Simulation summary

Crystal & Case & Method & Remark & Result \\
\hline
hydrogen transfer from adsorbed CH$_{2}$CH to the N-terminated ε-TaN(10-11) surface to form adsorbed C$_{2}$H$_{2}$ & - & harmonic transition-state theory on r²SCAN+rVV10//rev-vdW-DF2 & the same calculation in rev-vdW-DF2 missed its lab check on barriers; the barrier may be too low, as DFT didn't follow the whole path & log10 k$_{fwd}$ (s⁻¹) at 200 °C 9.3; log10 k$_{fwd}$ (s⁻¹) at 300 °C 10.0; log10 k$_{fwd}$ (s⁻¹) at 400 °C 10.6; log₁₀(k_−1/s⁻¹), reverse step, per site with θ = 1 for each reacting adsorbate, T = 300 °C 1.6 \\
CNH* → NH* + C* on Ru(10-15) & - & harmonic transition-state theory on optB88-vdW//rev-vdW-DF2 & the same calculation in rev-vdW-DF2 missed its lab check on barriers & log10 k$_{fwd}$ (s⁻¹) at 200 °C 1.9; log10 k$_{fwd}$ (s⁻¹) at 300 °C 3.8; log10 k$_{fwd}$ (s⁻¹) at 400 °C 5.2; log₁₀(k_−1/s⁻¹), reverse step, per site with θ = 1 for each reacting adsorbate, T = 300 °C 4.1 \\
bond scission in Mo(NH$_{2}$)(CO)* to give Mo(NH$_{2}$)* and CO* on a β-Mo$_{2}$N(001) slab terminated by Mo and N atoms & - & harmonic transition-state theory on RPBE//rev-vdW-DF2 & - & log10 k$_{fwd}$ (s⁻¹) at 200 °C 7.2; log10 k$_{fwd}$ (s⁻¹) at 300 °C 8.2; log10 k$_{fwd}$ (s⁻¹) at 400 °C 9.0 \\
CH$_{3}$OH* → CH$_{3}$O* + H* on Mo(110) precovered with 6.2 Br/nm² & surface cell area 1.12 nm² & harmonic transition-state theory on rev-vdW-DF2 & this method missed its lab check on clean surfaces' barriers & log10 k$_{fwd}$ (s⁻¹) at 200 °C 10.5; log10 k$_{fwd}$ (s⁻¹) at 300 °C 11.0; log10 k$_{fwd}$ (s⁻¹) at 400 °C 11.4; log₁₀(k_−1/s⁻¹), reverse step, per site with θ = 1 for each reacting adsorbate, T = 300 °C -0.9 \\
elementary step Ti(NH)Br$_{3}$* → Ti(NH)Br$_{2}$* + Br* at the N/Ti-terminated (100) surface of TiN & - & harmonic transition-state theory on optB88-vdW//rev-vdW-DF2 & the same calculation in rev-vdW-DF2 missed its lab check on barriers & log10 k$_{fwd}$ (s⁻¹) at 200 °C 6.1; log10 k$_{fwd}$ (s⁻¹) at 300 °C 7.3; log10 k$_{fwd}$ (s⁻¹) at 400 °C 8.1; log₁₀(k_−1/s⁻¹), reverse step, per site with θ = 1 for each reacting adsorbate, T = 300 °C 10.2 \\
surface decomposition of SiBrI$_{3}$* to SiI$_{3}$* + Br* on the Si termination of Mo$_{3}$Si(110) & - & harmonic transition-state theory on rev-vdW-DF2 & this method missed its lab check on barriers; it probably has a faster way to split; no saddle was found on the path & log10 k$_{fwd}$ (s⁻¹) at 200 °C 8.3; log10 k$_{fwd}$ (s⁻¹) at 300 °C 9.3; log10 k$_{fwd}$ (s⁻¹) at 400 °C 10.0; log₁₀(k_−1/s⁻¹), reverse step, per site with θ = 1 for each reacting adsorbate, T = 300 °C 5.6; log10 of the reactive uptake coefficient per gas-surface collision at T = 300 °C 0.0 \\
reaction Pt(MeCp)(CH3)2* → Pt(MeCp)(CH3)* + CH3* on Pt(111) & - & harmonic transition-state theory on rev-vdW-DF2 & this method missed its lab check on barriers & log10 k$_{fwd}$ (s⁻¹) at 200 °C 5.8; log10 k$_{fwd}$ (s⁻¹) at 300 °C 7.1; log10 k$_{fwd}$ (s⁻¹) at 400 °C 8.0; log₁₀(k_−1/s⁻¹), reverse step, per site with θ = 1 for each reacting adsorbate, T = 300 °C 3.5 \\
reaction IrF* → Ir* + F* on Ir(111) precovered with 3.9 CO per nm² & surface cell area 1.03 nm² & harmonic transition-state theory on RPBE//rev-vdW-DF2 & - & log10 k$_{fwd}$ (s⁻¹) at 200 °C -3.7; log10 k$_{fwd}$ (s⁻¹) at 300 °C -0.7; log10 k$_{fwd}$ (s⁻¹) at 400 °C 1.4 \\
CH$_{3}$C(C)O* → CH$_{3}$CO* + C* on Rh(111) & - & harmonic transition-state theory on rev-vdW-DF2 & this method missed its lab check on barriers & log10 k$_{fwd}$ (s⁻¹) at 200 °C 6.8; log10 k$_{fwd}$ (s⁻¹) at 300 °C 7.9; log10 k$_{fwd}$ (s⁻¹) at 400 °C 8.6; log₁₀(k_−1/s⁻¹), reverse step, per site with θ = 1 for each reacting adsorbate, T = 300 °C 6.1 \\
Al(CH$_{3}$)$_{2}$Cl* + TiCl$_{4}$* -> Al(CH$_{3}$)$_{2}$Cl$_{2}$* + TiCl$_{3}$* on γ-TiAl(110) with Al termination & - & harmonic transition-state theory on rev-vdW-DF2 & this method missed its lab check on barriers; only an estimate, as no saddle converged & log10 of the forward rate constant in site⁻¹ s⁻¹ at 200 °C and unit coverages 2.9; log10 of the forward rate constant in site⁻¹ s⁻¹ at 300 °C and unit coverages 4.7; log10 of the forward rate constant in site⁻¹ s⁻¹ at 400 °C and unit coverages 6.0; log₁₀(k_−1/s⁻¹), reverse step, per site with θ = 1 for each reacting adsorbate, T = 300 °C 7.4 \\